Q: What does HISS give for a Ge dangling bond (backed by two Ge and one Si) near the interface of SiO2 on relaxed Si0.25Ge0.75(001) (0.5 Å into the Si0.25Ge0.75 from interface 2) (remark: one site in one model; one charge is only metastable; the same calculation in HSE06 failed its lab check on Si and SiC)?
A: The (+1/0) charge transition level above the VBM of Si₀.₂₅Ge₀.₇₅ is -0.44 eV.